| crystal | case | theory | remark | excess shear stress abs(σ_12) per slab surface (axis 1 along the 5.06 Å lattice vector) [N/m] |
|---|---|---|---|---|
| free-standing (101) slab of polar orthorhombic (Pca21) ZrO₂ with 8 cation layers | c as the polar axis, uptake of 5 H₂O per surface in a 37 Å² cell | r2SCAN+rVV10 | not checked against measurements; includes the effect of the field from its faces' net charge; it may have no barrier to the lower form; only metastable | 0.04 |